DFT results

Compound	Symmetry	System	Functional	Remark	Result
Ti2GaSi	P4/mbm	-	r²SCAN	-	magnetic moment 0.00 Bohr magnetons per atom
CsK2Si2NH4F20	P1	-	r²SCAN	-	cell volume per atom 15.0 Å³/atom
K3Na2Sr3Nb4Mo4O24	P4/mmm	-	PBEsol+DMFT at 600 K, paramagnetic	-	correlation-induced mass enhancement calculated with DMFT 1.40; linear specific-heat coefficient γ (DMFT, per f.u.) 35.7 mJ/(mol K²); maximum DMFT instantaneous local moment √⟨m_z²⟩ 1.80 μB; largest persistent on-site moment along one axis in the paramagnetic DMFT solution 0.60 μB; energy gap from paramagnetic DMFT 0.0 eV
hexagonal CoNiP	P-62m	-	r²SCAN	-	D_calc 7.78 g/cm3; atomisation energy per atom 4.68 eV/atom; DOS(EF) 0.411 per eV per atom
Rb3TlCu2Ti3Se8	R-3m	double counting: fixed, bands: pbesol, kelvin: 600	PBEsol+DMFT at 600 K with a fixed double counting	-	magnetic-ion share of the DMFT DOS at the gap edge where that share is smaller (0 if gapless or if a wide band sets the gap) 0.00 %
K2Ba2GaGe2	Cmcm	-	r²SCAN	-	cell volume per atom 42.8 Å³/atom
YPS4	P21/c	-	r²SCAN+rVV10	-	D_calc 2.65 g/cm3; decomposition energy (negative if stable) 90 meV atom⁻¹; atomisation energy per atom 4.51 eV/atom
Co2Al2S5	C2	-	r²SCAN+rVV10	-	calculated electronic band gap 0.70 eV
TiV2S7	P-1	-	r²SCAN+rVV10	-	cell volume per atom 18.5 Å³/atom
Cr2VI6	Pnnm	-	r²SCAN+U+rVV10	-	D_calc 5.18 g/cm3
Mg13Cd3Zn2Ni3O21	Cm	-	r²SCAN+U	-	shear elastic modulus 103 GPa; Young modulus 257 GPa
Ge2O3(TeO3)	Cm	-	r²SCAN	-	D_calc 6.01 g/cm3; atomisation energy per atom 4.47 eV/atom
HoCu2O4	C2/c	double counting: following, kelvin: 600	PBEsol+DMFT at 600 K	4f levels left out	magnetic-ion share of the DMFT DOS at the gap edge where that share is smaller (0 if gapless or if a wide band sets the gap) 0.00 %
Li2BaGe	Pmmn	start: HSE06	G₀W₀@HSE06 with spin-orbit coupling	-	G0W0 class margin 0.73 eV; E_inv (G0W0, negative for inverted bands) 0.73 eV; lasting inversion energy from one-shot GW 0.73 eV
Fe2ScVO6	R3	-	r²SCAN+U	-	E_f -2.44 eV/atom
Ge2Si3Se5	C2/m	-	r²SCAN+rVV10	-	E_f -0.22 eV/atom